formula, case, theory, remark, principal ¹⁷⁷Hf hyperfine value (smallest in size) [MHz], principal ¹⁷⁷Hf hyperfine value (middle in size) [MHz], principal ¹⁷⁷Hf hyperfine value (largest in size) [MHz]
monoclinic hafnium(IV) oxide, "lutetium-tantalum pair (LuHf–TaHf), charge +1, spin 1/2, about C1 symmetry, nucleus: Hf with 7 O at 2.06 to 2.18 Å, 2.16 Å from the atom with the most spin", HSE06, the isotropic part lacks core polarization, -15.5, -16.6, -18.2